Simulation summary

Interstitial O in Ge4Se3S [P-1] (an ordered alloy, in the growth that favours it most, with chemical potentials relative to the elements of -2.85 eV for O) was studied in r²SCAN+rVV10 with HSE06 band edges (remark: a lower state may be missing; not checked against measurements), where its formation energy at the VBM for charge state 0 equals 1.36 eV, its formation energy at the VBM for charge state -1 equals 2.61 eV, its formation energy at the VBM for charge state -2 equals 3.24 eV and its formation energy (EF = Eg/2) equals 1.36 eV.
the reactant complex of the gas-phase oxidative addition MoHCp(CO)2 + CH3OH → MoH2(CH3O)Cp(CO)2 (in the singlet electronic state) was studied in ωB97X-D3(BJ), where its d(O–H) for the bond broken by the reaction equals 0.96 Å, its O-H Mayer bond order (bond broken by the reaction) equals 0.94, its Mo-O internuclear distance for the bond formed in going from reactants to products equals 2.28 Å, its MBO(Mo–O) for the bond formed during the reaction equals 0.27, its Mo-H internuclear distance for the bond formed in going from reactants to products equals 2.65 Å and its MBO(Mo–H) for the bond formed during the reaction equals 0.03.
Ru replacing Al in Al2SbAs [P-4m2] (alloy with an ordered atomic arrangement) was studied in r²SCAN+rVV10 with HSE06 band edges (remark: such peaks were too low in GaN), where its peak emission energy Eem for electron capture at charge +1 (if radiative) equals 0.62 eV.
The etch step CH2F2(g) → CH2F (on 1 O and 1 Y) + F (on 3 Y) (CH2F2 breaking its C-F bond) on pristine bixbyite Y2O3(111) (cell area 1.94 nm²) was studied in rev-vdW-DF2//r²SCAN+rVV10 (remark: not checked against measurements), where its E_ads of the reactant (negative if bound) equals -0.76 eV and its product energy relative to the separated reactants equals -3.14 eV.
Within DD-r²SCAN, the Ge-Ca pair (Ge_Al–Ca_Al) in α-Al2O3 (most favourable atomic arrangement for each defect charge) (remark: not checked against measurements) is found to have a relaxation volume in charge state +1 with the Fermi level at the valence band maximum of 13.2 Å3 and a relaxation volume in charge state +1 with the Fermi level at the conduction band minimum of 21.2 Å3.
an M-phase (P21/c) Hf0.5Zr0.5O2 (110) film with 8 layers of metal ions and vacuum on both sides (alternating Hf/Zr planes, 1 extra O in peroxide form per face per 38 Å² cell) was studied in r²SCAN+rVV10 (remark: the same calculation in HSE06 missed its lab check; the k-mesh can miss a band edge), where its bulk-referenced IP of the surface with the higher vacuum energy equals 6.64 eV and its ionization energy from the bulk VBM at the surface with the lower vacuum level equals 6.55 eV.
Within r2SCAN, an O atom (bonded to 1 Ga and 2 Zn; 2.81 Å from the defect) at an O vacancy holding two H (charge 0; as two H on metals; the missing O was bonded to 1 Ga and 3 Zn; nearest metals Ga at 1.8 Å, Zn at 2.0 Å, Zn at 2.7 Å, Zn at 2.8 Å and Zn at 3.1 Å) in amorphous Ga-Zn-O with Ga:Zn = 1:5 (remark: not checked against measurements; a learned potential made the glass; with the core hole its sign may differ) is found to have an initial-state O 1s core-level binding energy shift relative to the O average in the defect-free film of -0.09 eV and an O 1s binding energy shift without final-state effects, relative to the same atom in the absence of the defect of 0.28 eV.
The reaction O-Zr(NMe2)3* + N2H4 → O-Zr(NMe2)2(NHNH2)* + HNMe2 (co-reactant's ligand exchange; following O-H* + Zr(NMe2)4 → O-Zr(NMe2)3* + HNMe2; the grafted Zr is bonded to one O and one OH of the surface) on α-cristobalite SiO2(101) with a single-silanol surface concentration of 4.9 × 10¹⁴ cm⁻² (cell area 1.63 nm²) was studied in rev-vdW-DF2//r²SCAN+rVV10 (remark: r2SCAN+rVV10 missed its lab check on barriers; a barrierless path may exist; other bonds change too; the starting surface has a lower form), where its reverse activation energy relative to the adsorbed products equals 0.77 eV.
The recoil ejection of Hf from the surface of m-HfO2(-111) surface, modified from bare by replacing O with 2 Cl (3.1 nm⁻²) (surface-normal outward recoil, Hf with 4 Hf-O / 2 Hf-Cl bonds to the surface, 2.33 Å below the topmost atom, lateral cell 1.31 nm², 0 K) was studied in r2SCAN (remark: not checked against measurements), where its energy to remove a neutral Hf atom to infinity without relaxation equals 23.28 eV.
A Zn atom (bonded to 5 O; to 6 O without the defect; 3.72 Å from the defect) at interstitial H (charge -1; as a hydroxyl; nearest metals Ga at 2.5 Å, Zn at 2.5 Å, Zn at 2.5 Å, Zn at 2.6 Å and Ga at 2.7 Å) in amorphous Ga-Zn-O with Ga:Zn = 2:1 was studied in HSE06 on r²SCAN geometries (remark: such values missed their lab check; a learned potential made the glass; metals trap two of the electrons; includes a lasting rearrangement of the glass), where its C_Q(⁶⁷Zn) equals 23.6 MHz.
Within r²SCAN+rVV10, a single Re adatom on bare GaN(10-10) (remark: this method missed its lab check on metal adatoms; a lower site may have been missed; the adatom is metastable, as it's lower once it enters or rearranges the surface) is found to have an adsorption energy referenced to the isolated gas-phase atom (negative if bound) of -3.261 eV.
The vacancy-Pd pair (V_Ta–Pd_Ta) in theta-TaN [P-6m2] (in the most stable geometry along its diffusion pathway) was studied in PBEsol (remark: a rival form or path lies close; not checked against measurements), where its lowest principal value of the force dipole tensor (positive when it dilates the crystal) equals -21.5 eV, its second-largest principal component of the elastic dipole tensor (positive if the defect expands the lattice) equals -0.1 eV and its largest eigenvalue of the defect force-dipole tensor (positive when the defect expands the lattice) equals 1.5 eV.
Within r2SCAN, a Zn atom (bonded to 4 O; to 5 O without the defect; 2.46 Å from the defect) at an O vacancy (charge +2; the missing O was bonded to 4 Zn; nearest metals Zn at 2.0 Å, Zn at 2.1 Å, Zn at 2.3 Å, Zn at 2.5 Å and Zn at 3.3 Å) in amorphous In-Zn-O with In:Zn = 1:5 (remark: not checked against measurements; a learned potential made the glass; includes a lasting rearrangement of the glass; without the cell's charged background, about 0.2 eV higher per unit of positive charge; with the core hole its sign may differ) is found to have an initial-state Zn 1s core-level binding energy shift relative to the Zn average in the defect-free film of 0.42 eV and a Zn 1s binding energy shift without final-state effects, relative to the same atom in the absence of the defect of 0.52 eV.
An O atom (neighbours Ga at 1.91 Å (which has 5 O), In at 2.13 Å (5 O), Zn at 2.17 Å (4 O), In at 2.30 Å (6 O)) in amorphous In-Ga-Zn oxide (In:Ga:Zn = 2:1:2) (defect-free, quenched sample 7, 1 eV broadening, energy scale calibrated to ZnO's measured peak) was studied in LAK with a full core hole on r²SCAN geometries (remark: not checked against measurements; a learned potential made the glass), where its maximum cross-section σ_max of the 1st of 2 O K-edge absorption peaks equals 1.35 Mb and its oxygen K-edge photoabsorption cross section at peak 2 of 2 equals 0.68 Mb.
A Mo atom (bonded to 1 N at 2.08 Å and 9 Mo at 2.60 to 3.19 Å; bonded to the added N; in the electrode's outer plane) at N on O's site (1.4 Å outside the electrode's outer plane) in a stack of monoclinic HfO2(010) sandwiched between Mo(110) electrodes was studied in r²SCAN ΔSCF (remark: atoms' shifts narrowly missed their lab check; one small model of the interface), where its Mo 3d chemical shift relative to the same atom in the absence of the defect equals -0.09 eV.
Within LDA, a bilayer of MoSSe (S-Mo-Se from the bottom) on MoSSe (Se-Mo-S from the bottom) sliding from AbA BcB to AbA CaC stacking (under a vertical pressure of 8 GPa, sites lettered from the bottom, anions in capitals) (remark: not checked against measurements) is found to have a 2D elastic coefficient C11 for an individual layer of 135.2 N/m and a 2D elastic coefficient C12 for an individual layer of 29.4 N/m.